DFT results

| Compound | Space group | Functional | Remark | Energy of mixing from V2O3 and Sc2O3 in the R-3c structure [meV/atom] |
|---|---|---|---|---|
| ScVO$_{3}$ | R3c, rhombohedral | OFR2 | doubtful: it includes the strain energy of another functional's geometry | 18.10 |
| ScV3O6 | R3 | OFR2 | doubtful: it includes the strain energy of another functional's geometry | 21.39 |